Simulation summary

When an O atom (bonded to 1 In, 1 Ga and 1 Zn; 3.18 Å from the defect) at an O vacancy (charge 0; the missing O was bonded to 3 In and 1 Zn; nearest metals In at 1.3 Å, In at 2.1 Å, Zn at 2.2 Å, In at 2.9 Å and Ga at 3.0 Å) in amorphous InGaZnO4 is calculated with LAK on r2SCAN geometries (remark: such values missed their lab check; a learned potential made the glass), the ¹⁷O QCC (C_Q) is 4.43 MHz.